{"compound": "tetragonal Bi2OS2", "space_group": "No. 129", "system": "Li_i defect", "method": "the study of a defect (r²SCAN+rVV10, against HSE06's band edges)", "defect formation energy at mid-gap under the most favorable growth conditions [eV]": 0.64, "midgap interstitial formation energy E_form relative to the elemental phase [eV]": -1.39}
{"compound": "wurtzite CdTe", "space_group": "P63mc", "system": "Bi on Te's site", "method": "the study of a defect (r²SCAN+rVV10, against HSE06's band edges, with one trapped carrier's self-interaction removed)", "defect formation energy at mid-gap under the most favorable growth conditions [eV]": 0.96}
{"compound": "ZnIn4P4S", "space_group": "R3m", "system": "interstitial Ga", "method": "the study of a defect (r²SCAN, against HSE06's band edges)", "defect formation energy at mid-gap under the most favorable growth conditions [eV]": 1.63, "midgap interstitial formation energy E_form relative to the elemental phase [eV]": 1.34}
{"compound": "As4Se3", "space_group": "Pnma", "system": "As on Se's site", "method": "the study of a defect (r²SCAN+rVV10, against HSE06's band edges)", "defect formation energy at mid-gap under the most favorable growth conditions [eV]": 0.86, "E_form (lowest-energy defect site, midgap EF, growth conditions favouring the defect) [eV]": 0.83}